| compound | space group | system | method | remark | ⟨v_F⟩ [×10⁵ m/s] |
|---|---|---|---|---|---|
| Ba3Rh4Ge16 | #139 | r²SCAN geometry | LAK | - | 4.42 |
| YPd2Ga | #62 | structure relaxed with r2SCAN, axes chosen so that a > b > c | r2SCAN+SOC | - | 4.20 |
| Chevrel-phase TlMo6Se8 | - | r²SCAN geometry | r²SCAN | - | 1.64 |
| BaSb3 | #12 | structure relaxed with r2SCAN, axes chosen so that a > b > c | HSE06 | without dispersion, so weakly bound layers or chains may lie too far apart; its Fermi surface is small, so slight doping could change this greatly | 5.22 |